First-principles data

gas-phase bond fission of ZrF₄ yielding ZrF₃ + F | PBE0-D3(BJ)//ωB97X-D3(BJ) (remark: not checked against measurements) | D_0: 6.57 eV
gas-phase dissociation AlMe2(NH2) → AlMe2 + NH2 | CCSD(T)//ωB97X-D3(BJ) (remark: not checked against measurements) | D_0: 4.71 eV